Calculated properties

## aluminum nitride AlN, phosphorus replacing nitrogen, charge state +4
r²SCAN results
remark: metastable, as the same atoms form a lower defect
Q_N (Bader, single atom at r = 3.5 Å from the defect centre): -2.39 e
Q_N (Bader, single atom at r = 3.6 Å from the defect centre): -2.38 e
Q_Al (Bader, single atom at r = 4.4 Å from the defect centre): 2.39 e
Q_N (Bader, single atom at r = 4.6 Å from the defect centre): -2.45 e

## hydroxylated α-cristobalite SiO<sub>2</sub>(101) (single silanols, 4.9 OH/nm²), band of the O-H stretch of OH bonded to Si (one mode per cell) at the reacting site before the step O-SiMe3* + InMe3 → O-InMe2* + SiMe4 (earlier: SiMe3(NMe2) binds at O-H and loses NMe2 as HNMe2), supercell cross-section 1.6 nm²
GGA-PBEsol results
remark: not checked against measurements
IR intensity per cell with the field normal to the surface: 32 km/mol

## dissociation of adsorbed Ir(CH<sub>2</sub>CCH<sub>2</sub>) into adsorbed Ir and adsorbed CH<sub>2</sub>CCH<sub>2</sub> on Si-terminated IrSi(011) (axes b < a < c) precovered with 16.5 Si atoms/nm², cell cross-section 1.57 nm^2
r2SCAN+rVV10//rev-vdW-DF2 results
remark: the same calculation in rev-vdW-DF2 missed its lab check on clean surfaces' barriers; the surface itself rearranges; the barrier may be too low, as DFT didn't follow the whole path
intrinsic activation energy of the surface step, from the adsorbed reactant: 0.97 eV
E<sub>a</sub> of the reverse step, with the products adsorbed apart as the reference: 2.28 eV
change in transition-state energy from the clean surface, with both energies relative to the gas: -1.20 eV

## amorphous InGaZnO4 of low density (5.24 g/cm³), Ga atom (neighbours O at 1.84, 1.86 and 1.96 Å; nearest metal Zn at 2.74 Å; 1.85 Å from the defect) with the most spin in its sphere at an O vacancy holding one H (charge 0; as H on metal; the missing O was bonded to 2 Ga and 1 Zn; nearest metals Zn at 1.6 Å, Ga at 1.9 Å, Ga at 2.7 Å, Zn at 2.8 Å and Zn at 3.6 Å)
r²SCAN results
remark: a learned potential made the glass; this form is never the stable one in HSE06
local s spin magnetization inside the PAW sphere: 0.135 electrons
on-site p spin magnetisation within the PAW radius: 0.126 electrons
d contribution to the atomic spin moment inside the PAW sphere: 0.004 electrons

## initially clean Pd(111) after adsorption of 5.1 Cl atoms per nm², removal of one surface atom as PdCl2(g), 0.79 nm^2 surface supercell
r2SCAN+rVV10 results
remark: not checked against measurements; an upper bound; its electronic state is in doubt; r2SCAN+rVV10's magnetism here may be an artefact
removal energy of the most easily removed site found, with surface species providing any ligands: 5.89 eV

## non-crystalline In-Zn oxide of metal composition In:Zn = 1:5, O atom (of a hydroxyl; neighbours Zn at 1.95 Å (which has 4 O), Zn at 2.07 Å (4 O), Zn at 2.17 Å (4 O); H at 1.011 Å; 1.01 Å from the defect) at interstitial H (charge +1; as a hydroxyl; nearest metals Zn at 2.3 Å, Zn at 2.4 Å, Zn at 2.8 Å, Zn at 2.8 Å and Zn at 2.8 Å)
LAK with a full core hole on r2SCAN geometries results
remark: such values missed their lab check; a learned potential made the glass
shift in the O K-edge absorption threshold with respect to the same atom without the defect: 1.73 eV
shift of the intensity-weighted mean energy of the O K-edge absorption vs. the same atom with the defect absent: 1.28 eV

## plasma-free ALD of ruthenium on (10-11)-oriented ruthenium (first pulse Ru(C<sub>6</sub>H<sub>6</sub>)(chd), second pulse HCOOH), doses: 10 Pa for 2 s then 100 Pa for 10 s, with 5 s purges, chd: 1,3-cyclohexadiene
a mean-field microkinetic model on optB88-vdW//rev-vdW-DF2 (worse than guessing on published processes) results
remark: this model missed its lab check; the model has no sink for the precursor's carbon, so any that stays limits growth; self-limited growth, with solid C favoured
net growth per cycle (GPC) of Ru at 300 °C: 0.88 atoms/nm²

## m-ZrO<sub>2</sub>, chlorine replacing oxygen paired with hydrogen at an interstitial site, charge -1, at a 3-fold site of O, C1 symmetry, local vibrational mode: the highest of 3
r²SCAN results
harmonic vibrational frequency: 1543 cm⁻¹
harmonic vibrational frequency (72-site supercell, single k-point): 1533 cm⁻¹
wavenumber ν̃ in the harmonic approximation for ²H on the defect's H site: 1102 cm⁻¹

## RhCp(CO)2 adsorbed on Rh(211) precovered with 7.9 O per nm², cell cross-section 1.78 nm^2
rev-vdW-DF2 results
remark: this method missed its lab check on clean surfaces; the layer rearranges into a higher form than its reference, and a lower one may exist; an adsorbate's ring lies on the surface, and has nearly left its metal
adsorbate binding energy (negative = attractive): -2.14 eV

## a single Ni adatom on Ta(110) under 1.5% of biaxial compression
RPBE results
remark: the same calculation in r2SCAN+rVV10 missed its lab check on metal adatoms
E<sub>ads</sub> (vs. isolated atom, negative = bound): -4.564 eV

## elementary step *H<sub>2</sub> → 2 *H on Ir(211) in the presence of 2.2 adsorbed EtCp per nm², cell cross-section 1.82 nm^2
RPBE//rev-vdW-DF2 results
remark: any barrier to entering the layer is left out; the saddle is mainly another motion than the bond's breaking
apparent activation barrier, referenced to the gas-phase reactant: 0.26 eV

## the reaction SiH3CH3* → CH3* + SiH3* on Si-terminated PtSi(011) (axes b < a < c) precovered with 17.7 Pt per nm², 1.58 nm² cell
rev-vdW-DF2 results
remark: this method missed its lab check on clean surfaces' barriers; only an estimate, as no saddle converged
apparent activation barrier, referenced to the gas-phase reactant: 0.17 eV

## reactant adduct in the vapor-phase ligand-exchange step WO<sub>2</sub>(CH<sub>3</sub>)Cl + Al(CH<sub>3</sub>)<sub>3</sub> → WO<sub>2</sub>(CH<sub>3</sub>)<sub>2</sub> + Al(CH<sub>3</sub>)<sub>2</sub>Cl, spin multiplicity 1
ωB97X-D3(BJ) results
entropy with respect to the infinitely separated reactants (298 K, 1 bar): -194.5 J/(mol K)
internuclear distance R(O–Al) of the additional bond between the two reactant fragments: 1.89 Å
Mayer bond order for the additional inter-reactant O-Al bond: 0.57
net Hirshfeld charge on the first reactant moiety: 0.06 e

## atomic Ru on a single HfSe<sub>2</sub> sheet (1T polytype, isolated adatom)
GGA-PBEsol results
remark: the same calculation in r2SCAN+rVV10 missed its lab check on barriers; assumes that the spin changes freely along the path
lowest-barrier direction's hop activation energy: 0.609 eV

## amorphous In-Ga-Zn oxide (In:Ga:Zn = 1:2:1), O atom (bonded to 2 In and 2 Zn at 1.90 to 2.22 Å), defect-free, quenched sample 5
LAK on r2SCAN geometries results
remark: such values missed their lab check; a learned potential made the glass; the sign means little, as η is near 1
NQCC C_Q for ¹⁷O: 1.22 MHz

## gaseous NbCl5(NHMe2), name: pentachloro(dimethylamine)niobium
binary-encounter-Bethe (BEB) theory on G0W0 levels//ωB97X-D3(BJ) results
remark: not checked against measurements
electron-impact total ionization cross section (TICS) at 12 eV: 0.683 Å²
electron-impact total ionization cross section (TICS) at 15 eV: 4.46 Å²
electron-impact total ionization cross section (TICS) at 20 eV: 11.9 Å²
electron-impact total ionization cross section (TICS) at 30 eV: 21.7 Å²
electron-impact total ionization cross section (TICS) at 50 eV: 29.4 Å²
electron-impact total ionization cross section (TICS) at 70 eV: 30.7 Å²

## monoclinic HfO<sub>2</sub>, aluminum replacing hafnium paired with copper at an interstitial site, charge +1, spin 1/2, about C1 symmetry, nucleus: O with 1 Cu at 1.92 Å and 3 Hf at 2.12 to 2.18 Å, 1.92 Å from the atom with the most spin
r2SCAN on HSE06 geometries results
¹⁷O quadrupole coupling constant: -2.97 MHz
Voronoi atomic spin population ρ: 0.086 electrons

## clean W(110) surface, Si atom (bonded to 4 W of the surface) of reacted SiH2 (split into Si (on W) and 2 × H (on W)), adsorption density 0.88 nm⁻²
RPBE ΔSCF on r2SCAN+rVV10 geometries results
remark: its lab check passed, but had no case like this; other products may be lower
Si 2p3/2 binding energy (referenced to the Fermi level, calibrated to one measured line): 98.24 eV

## bare tetragonal SrTiO3(001), SrO-ended, ordered monolayer of the thiol C4H10S (R-SH → RS* + H*, R = butyl, H* on a surface anion), 4.95 molecules per nm², 3 per cell
rev-vdW-DF2 results
remark: this kind of calculation missed its lab check; protons moved, so the layer isn't quite the equation's product
molecular layer thickness, taken as the vertical distance from the uncoated surface's top atom to the layer's top atom, H not counted: 7.2 Å

## cubic SrTiO3 (Pm-3m) with Sb on 3.7% of the Ti sites (6.2×10²⁰ cm⁻³), periodic array of neutral dopants, at the undoped r2SCAN lattice, no spin-orbit coupling
r²SCAN results
remark: the same calculation in HSE06 missed its lab check; forms that distort the whole host were lower
rigid-band conductivity effective mass of the pure host at the same free-electron density: 0.714 mₑ
unscreened Drude plasma frequency of the pure host with equivalent rigid-band electron doping: 1.10 eV

## clean Mo(110) surface, band of the symmetric Mo-C stretch of C bonded to three Mo and O (one mode per cell) at the reacting site after the step W(CO)6 → W(CO)5* + CO*, supercell cross-section 1.1 nm²
r2SCAN+rVV10 results
remark: such values missed their lab check in r2SCAN+rVV10; the product may have lower forms
harmonic frequency: 528 cm⁻¹

## gas-phase dissociative electron attachment e⁻ + Nb(tBu)Cl4 → Nb(tBu)Cl3⁻ (rearranged) + Cl
r2SCAN-D4//ωB97X-D3(BJ) results
remark: not checked against measurements
thermochemical threshold E<sub>th</sub>(0 K): 1.23 eV

## amorphous oxide with a metal composition of In:Ga:Zn = 2:3:1, O atom (bonded to 1 In and 2 Ga at 1.83 to 2.24 Å), quenched, defect-free, sample ID 5
LAK on r2SCAN geometries results
remark: such values missed their lab check; a learned potential made the glass
NQCC C_Q for ¹⁷O: 3.51 MHz

## a-Al<sub>2</sub>O<sub>3</sub> with OH coverage of 7.2 nm⁻², Ta atom (bonded to 5 N, and to O of the surface) of intact adsorbed Ta(NMe2)5, adsorption density 0.45 nm⁻²
PBEsol ΔSCF on r2SCAN+rVV10 geometries results
remark: its lab check passed, but had no case like this; one small patch, and a learned potential made the glass; the surface is metastable, as it has a lower form; partly dissociated, with a bond stretched by over 18%; its calibration, in a metal, may not carry over; at best metastable, as a reacted form is lower; a bond of the surface opens; less sure for a transition metal in a compound
Ta 4f7/2 core ionization energy (relative to the vacuum level of the surface with no adsorbate, calibrated using one experimental peak): 28.89 eV